Computed values

## AuCu3-type uranium trialuminide, +1.5% uniaxial strain parallel to [001]
TM results
remark: not the ground state
net magnetic moment μ: 0.60 μB/atom

## UFe₂Si₂ (space group I4/mmm), ε_biax = +1.5% in the (001) plane
DFT-PBEsol results
net magnetic moment μ: 0.09 μB/atom

## TiAu (space group Pm-3m), keeping the WAu lattice
DFT-r2SCAN results
remark: doubtful
net magnetic moment μ: 0.54 μB/atom

## Fe₃Co₂PtNi₆ (space group Pm)
SCAN results
net magnetic moment μ: 1.38 μB/atom

## AlFeO₃ (space group R-3c)
rSCAN results
net magnetic moment μ: 1.00 μB/atom
expt.: AlFeO3 (orthorhombic, Pna21): saturation moment per atom = 0.08 μB (powder, approximate, spontaneous magnetization per Fe)

## Mn₂Fe₂PtNi₃ (space group I4mm)
DFT-PBEsol results
net magnetic moment μ: 1.29 μB/atom

## NaCrS₂ (sodium chromium disulfide) (space group P-3m1), keeping the NaCrSe₂ lattice
DFT (LDA) results
net magnetic moment μ: 0.75 μB/atom

## PbTi₂RuO₆ (space group Fm-3m), under an applied pressure of 8 GPa
rev-vdW-DF2+SOC results
remark: doubtful: a missing or small moment may come from starting with too little spin, or none
net magnetic moment μ: 0.00 μB/atom

## FeBi2PbO6 (space group R3)
BEEF-vdW results
net magnetic moment μ: 0.20 μB/atom

## orthorhombic SrCuO₂, -2% uniaxial strain parallel to [010]
DFT (LDA) results
net magnetic moment μ: 0.00 μB/atom

## Al₄Co₅ (space group I4/mmm), keeping the Fe₄Co₅ lattice
DFT-r2SCAN results
net magnetic moment μ: 0.71 μB/atom

## Ru₂CoPtNi₂ (space group P4mm), keeping the Fe₂CoPtNi₂ lattice
DFT-r2SCAN results
net magnetic moment μ: 0.38 μB/atom

## MnCuCo4Sn2 (space group P4/mmm)
DFT (LDA) results
net magnetic moment μ: 0.61 μB/atom

## YFe2 (space group Fd-3m)
MS-B86bl results
net magnetic moment μ: 1.26 μB/atom
expt.: saturation moment per atom = 0.967 μB (cubic, magnetization)

## Fe₂Sb₃ (space group R-3c), biaxially strained by +1.5% in the (0001) plane, cell otherwise fixed
DFT-HSE06 results
net magnetic moment μ: 1.06 μB/atom

## AgHoO₂ (space group R-3m), keeping the NaHoO₂ lattice
PBEsol+SOC results
net magnetic moment μ: 0.97 μB/atom

## Sc₆MnTeSe (space group P-62m)
DFT-PBEsol results
net magnetic moment μ: 0.03 μB/atom

## PtCo₅Al₆ (space group Cmmm), keeping the PtRu₅Al₆ lattice
DFT-r2SCAN results
net magnetic moment μ: 0.27 μB/atom

## Rb₄RuO₄ (space group C2/m)
DFT-r2SCAN results
net magnetic moment μ: 0.22 μB/atom

## TiCr₂Pd₉ (space group P4/mmm)
DFT-PBEsol results
net magnetic moment μ: 0.45 μB/atom

## VGaF₃ (space group Pm-3m), biaxially strained by +2% in the (001) plane, cell otherwise fixed
r2SCAN+rVV10 results
net magnetic moment μ: 0.00 μB/atom

## Ni₇Ag (space group Fm-3m), keeping the Cu₇Ag lattice
DFT-HSE06 results
remark: doubtful: the cells may be in different spin or electronic states, so their differences needn't come from the stated change
net magnetic moment μ: 0.70 μB/atom

## K₂TiFCl₄ (space group P4/mmm)
DFT-HSE06 results
net magnetic moment μ: 0.12 μB/atom

## Co₂GaGe (space group Fm-3m), keeping the Co₂AlGe lattice
rSCAN results
net magnetic moment μ: 0.34 μB/atom

## Rb2CoF6 (space group Fm-3m), -2.4% uniaxial strain along [001]
AM05 results
net magnetic moment μ: 0.11 μB/atom

## Co₅Pt₆ (space group Immm)
LDA (VWN) results
net magnetic moment μ: 1.03 μB/atom

## OsCl4 (space group Cmmm), +2% biaxial strain in the (001) plane, other dimensions held
rev-vdW-DF2 results
net magnetic moment μ: 0.00 μB/atom

## Ni₄S (space group I-42m), keeping the Pd₄S lattice
HISS results
net magnetic moment μ: 0.54 μB/atom

## Ni₇Sn (space group P-6m2), biaxially strained by -3.6% in the (0001) plane, cell otherwise fixed
SCAN+rVV10 results
net magnetic moment μ: 0.42 μB/atom

## Co₂Ag₂Ir₃ (space group Cm)
DFT-PBEsol results
net magnetic moment μ: 0.57 μB/atom

## Hf4FeIr3 (space group I4/mmm)
optB88-vdW results
net magnetic moment μ: 0.15 μB/atom

## SrMg2NiF8 (space group P2/m), spins 120° spiral
DFT (LDA) results
net magnetic moment μ: 0.00 μB/atom